| crystal | space group | case | theory | remark | result |
|---|---|---|---|---|---|
| tetragonal Zn₄TeSSe₂ | I4̄ | 1/1 superlattice | DFT-HSE06 | - | volume 23.6 Å³/atom |
| orthorhombic CrFePt₂ | Pmm2 | - | MACE-MPA-0 (machine-learned potential) | not the ground state | bulk modulus 181 GPa |
| tetragonal NiPdB | P4/mbm | 1/1 superlattice | DFT-PBEsol | - | volume 10.1 Å³/atom |
| monoclinic CaMgPN₃ | Cm | 1/1 superlattice | r²SCAN+rVV10 | - | onset of strong absorption (10 per μm) 4.538 eV; reflectance at 589 nm 13.25 %; refractive index at 589 nm 2.145; extinction coefficient at 589 nm 0.000; refractive index at 193 nm 2.505; extinction coefficient at 193 nm 0.886 |